Crystal, Symmetry, System, Functional, Remark, Result
3C-SiC, "F4̄3m, cubic", "Cᵢ, 3C polytype, charge +1, spin 1/2, about D2 symmetry, nucleus: C with 4 Si at 1.86 to 1.89 Å, 5.76 Å from the atom with the most spin, mean of 4 alike", DFT-HSE06, -, smallest-magnitude principal value of the ¹³C hyperfine tensor 3.25 MHz; intermediate-magnitude principal value of the ¹³C hyperfine tensor 3.33 MHz; largest-magnitude principal value of the ¹³C hyperfine tensor 4.49 MHz; core-polarization contribution to the ¹³C isotropic hyperfine coupling constant -0.26 MHz
"Mo (110), bare", -, "bis(ethylbenzene)molybdenum adsorbed on a full inhibitor layer of acetylacetone (enol) (bound by Hacac → C5H7O2* + ½ H2; 3.3 per nm²), 1.54 nm² cell", transition-state theory on rev-vdW-DF2//r2SCAN+rVV10, not checked against measurements; with estimated vibrations, log10 k_des (k_des in s⁻¹) for desorption of the intact molecule at 150 °C 12.1
a Si dangling bond (backed by three Si) near the interface of Si2N2O on Si(001), -, "1.0 Å into the Si from interface 2, total charge 0, reaction: Si-H + H2O → Si-OH + H2", r2SCAN + harmonic transition-state theory, one path at one site in one model; the bonds that change differ from those named; only H's modes are counted; no tunnelling; not checked against measurements, "ratio of forward rate constants for H and D, k_f(H)/k_f(D), at 125 °C 4.4; ratio of forward rate constants for H and D, k_f(H)/k_f(D), at 400 °C 2.6; reverse H/D kinetic isotope effect at 125 °C 2.3; reverse H/D kinetic isotope effect at 400 °C 2.1"
a-Si₃N₄ with an areal density of 4.3 per nm² for NH₂ and 4.3 per nm² for NH, -, "reaction N-H* + SiH3Cl → N-SiH2Cl* + H2, 1.16 nm² cell", optB88-vdW//r2SCAN+rVV10, r2SCAN+rVV10 missed its lab check on barriers; its edge-sharing tetrahedra may be unusually reactive; one patch of a glass that a learned potential made; other bonds change too; the slab has a lower form, activation energy from the adsorbed state 1.59 eV; transition-state energy relative to the separated reactants 0.70 eV
the bcc Mo(110) / 4 atomic planes of hcp Ti(0001) / hcp Ru(0001) junction, -, "listed from the bottom up, matched at 11:10:12 surface cells, strained by up to 3.6%, each crystal's close-packed rows turned from the last one's by 0° then 28°", DFT-r2SCAN, an idealized interface, plane-to-plane distance from the topmost titanium layer to the first ruthenium layer above it 2.15 Å; closest Ti–Ru contact distance between the Ti and the overlying Ru 2.35 Å
gas-phase reaction Si(CH3)3(N(C(CH3)(NCH3))(CH3)) → HMe-amd + Si(CH2)(CH3)2, -, "HMe-amd: N,N'-dimethylacetamidine", optB88-vdW//PBE0-D3(BJ), not checked against measurements, ΔH_rxn at 298 K 249.5 kJ/mol
amorphous In-Ga-Zn oxide (In:Ga:Zn = 10:1:1), -, "O atom (neighbours Ga at 1.85 Å (which has 4 O), In at 2.10 Å (6 O), In at 2.18 Å (6 O)), defect-free, quenched sample 2, 1 eV broadening, energy scale calibrated to ZnO's measured peak", r2SCAN with a full core hole, not checked against measurements; a learned potential made the glass, "peak absorption cross section at the oxygen K edge (1st peak out of 4) 0.97 Mb; absolute height of the 2nd of 4 peaks in the oxygen K-edge absorption spectrum 0.95 Mb; σ_peak (O K-edge XAS, peak 3 of 4) 0.54 Mb; σ_abs at the 4th of 4 O K-edge maxima 0.34 Mb"
"Hf₀.₅Zr₀.₅O₂:Sc (Pca2₁, 6.25% cation-site substitution, 1.56% of O sites vacant for charge balance)", -, "stress-free, one quasi-random Hf15Zr15Sc2O63 cell, lowest unconstrained path found for polarization reversal in 32 formula units", r2SCAN+rVV10, not checked against measurements; its saddle is one of uniform reversal, barrier height for polarization switching 44.2 meV per formula unit
Al(N(CH3)2)I adsorbed on Al-terminated γ-TiAl(110), -, -, r2SCAN+rVV10//rev-vdW-DF2, the same calculation in rev-vdW-DF2 missed its lab check; the slab's lower magnetic state isn't used, "energy of formation from Al(s), CH₄(g), NH₃(g), HI(g) and H₂(g) -1.43 eV"
P incorporated interstitially just under the mixed Al–Sc termination of Al₃Sc(111), -, "1.1 P atoms/nm², most stable site up to 2.15 Å deep", rev-vdW-DF2, "a host atom moved far off its site; metastable, as a structure with a displaced host atom lies over 1 eV lower", maximum displacement of the host atoms 1.40 Å; E_strain(host) 2.13 eV
amorphous In-Ga-Zn oxide (In:Ga:Zn = 1:1:4), -, "O atom (neighbours Ga at 1.84 Å (which has 3 O), Zn at 1.96 Å (4 O), In at 2.07 Å (6 O); 3.0 Å from the defect) at an O vacancy (charge 0; the missing O was bonded to 1 Ga and 2 Zn; nearest metals Zn at 1.5 Å, Ga at 1.6 Å, Zn at 1.8 Å, Zn at 3.4 Å and In at 3.6 Å), 1 eV broadening, energy scale calibrated to ZnO's measured peak", LAK with a full core hole on r2SCAN geometries, such values missed their lab check; a learned potential made the glass, "X-ray absorption onset E_onset at the O K edge (0.25 Mb criterion) 531.25 eV; O K-edge absorption centroid position in the 528–548 eV window 538.74 eV; oxygen K-edge absorption peak energy (1st of 3 peaks) 534.1 eV; E_peak (O K-edge XAS, 2nd of 3 peaks) 537.1 eV; O K-edge XANES peak position (peak 3 of 3) 543.1 eV"
"fluorinated wurtzite ZnO(0001), with 5.6 bridging F per nm²", -, surface Zn atom (bonded to 3 O and 2 F; 1.1 Å below the surface's top heavy atom; one of 6 alike), r2SCAN ΔSCF on r2SCAN+rVV10 geometries, "its lab check passed, but had no case like this; the slab has an unscreened polarization field; its calibration, in a metal, may not carry over", "Zn 2p3/2 CEBE (vs. vacuum, calibrated to one measured line) 1027.23 eV"
F adatom overlayer on Ni(111), -, 0.85 nm² cell, rev-vdW-DF2, -, "work function Φ at 1.2 nm⁻² 5.47 eV; adsorbate Bader charge, averaged over the adlayer, at 1.2 adsorbates/nm² -0.66 e; work function Φ at 4.7 nm⁻² 5.92 eV; adsorbate Bader charge, averaged over the adlayer, at 4.7 adsorbates/nm² -0.65 e; work function Φ at 7.1 nm⁻² 6.40 eV; adsorbate Bader charge, averaged over the adlayer, at 7.1 adsorbates/nm² -0.63 e"
pristine rutile TiO₂(110), -, "etch step *OH + *OH → *O + H2O(g) (H2O forming from OH and a neighbouring OH; once the site has reacted with 2 HF), 1.15 nm² cell", ωB97M-V//r2SCAN+rVV10, not checked against measurements; other bonds change too; sensitive to the slab's thickness; the initial surface may have a lower form, "ΔE to separated products, best site found 1.26 eV"
CuAl2, I4/mcm, "I migration by the interstitial mechanism, on the way I takes a site of Al and pushes that atom out, in the fastest direction, along [001], under 1 bar of I2, as if the solution stayed dilute and no compound formed", r2SCAN + harmonic transition-state theory, "not checked against measurements; the small cell strains the interstitial, raising its energy; the small cell strains the saddle, raising its energy; the whole cell distorts at a saddle, so it may depend much on the cell's size; one saddle of the network is mostly a move of host atoms, with an assumed prefactor", base-10 logarithm of the permeability in atoms per meter per second at 100 °C -54.0; base-10 logarithm of the permeability in atoms per meter per second at 400 °C -22.3; base-10 logarithm of the permeability in atoms per meter per second at 800 °C -7.4
gas-phase reaction SiH3F → SiHF + H2, -, -, r2SCAN-D4//PBE0-D3(BJ), not checked against measurements, ΔH_rxn at 298 K 217.9 kJ/mol
reaction TiCpCl2* → TiCpCl* + Cl* on Al-terminated Al3Ti(110), -, -, rev-vdW-DF2, -, "titanium-chlorine distance in the activated complex (bond being broken) 3.31 Å; transition-state imaginary-mode wavenumber with immobile slab atoms, sign dropped 88 1/cm; Bader charge on the adsorbate in the transition state (net) -0.90 e; ΔZPE‡ (forward) -0.02 eV"
I-atom loss on electron ionization of gaseous GeI₂ (products: GeI⁺ + I + 2 e⁻), -, -, B2GP-PLYP-D3(BJ)//ωB97X-D3(BJ), not checked against measurements, thermochemical threshold E_th(0 K) 9.86 eV
monoclinic HfO₂, "P2₁/c, monoclinic", "Ruᵢ, net spin 0 μB at charge 0 and 1 μB at charge -1, in a metastable form at charge 0", HISS, a lower electronic state was found; one charge is never the lowest (negative U); such values missed their lab check, "reorganization energy in charge state 0, from the optimized geometry of charge state -1 1.67 eV; dimensionless Huang–Rhys coupling constant S for the defect relaxing in charge state 0 from its charge -1 geometry 45; effective phonon frequency ħΩ for charge state 0 in the 0/-1 configuration coordinate diagram 33 meV; reorganization energy in charge state -1, from the optimized geometry of charge state 0 1.61 eV; dimensionless Huang–Rhys coupling constant S for the defect relaxing in charge state -1 from its charge 0 geometry 56; effective phonon frequency ħΩ for charge state -1 in the 0/-1 configuration coordinate diagram 25 meV"
low-density non-crystalline InGaZnO₄ (mass density 4.75 g/cm³), -, "O atom (bonded to 2 In and 1 Ga; 2.99 Å from the defect) at an O vacancy holding one H (charge -1; as H on metal; the missing O was bonded to 2 In and 1 Zn; nearest metals Zn at 1.8 Å, In at 2.3 Å, In at 2.3 Å, Ga at 3.2 Å and Ga at 3.7 Å)", LAK on r2SCAN geometries, "such values missed their lab check; a learned potential made the glass; metals trap two of the electrons, and in HSE06 such forms are almost never as stable as charge +1", NQCC C_Q for ¹⁷O 5.04 MHz
"Si(100)-(2×1) with two F atoms per dimer, one at each end", -, "C atom (bonded to 3 H and N; one of 2 alike) of intact adsorbed SiMe3(NMe2), coverage 0.85 per nm²", r2SCAN+rVV10, -, bonded C–H distance 1.09 Å; bonded C–N distance 1.49 Å; Δz above the uppermost heavy atom of the adsorbate-free surface 1.1 Å
the gas-phase ion-pair formation e⁻ + SnOI2 → SnI2⁺ (rearranged) + O⁻ + e⁻, -, -, B2GP-PLYP-D3(BJ)//ωB97X-D3(BJ), not checked against measurements, thermochemical threshold E_th(0 K) 9.83 eV
"atomic F adsorbed on bare WC(0001), ending in W", -, coverage 1.14 per nm², r2SCAN+rVV10, -, shortest F(adsorbate)-W(surface) bond length 2.20 Å
hexagonal BeO, "P6₃mc, hexagonal", "deformation-type intrinsic stacking fault (I2) on (0001), under 3% compressive strain along the plane's normal, counting the work against that constant stress", DFT-r2SCAN, -, "excess volume per unit fault area, ΔV/A 0.019 Å; −eΔφ across the fault, going toward the cation face (φ = electrostatic potential) -0.369 eV"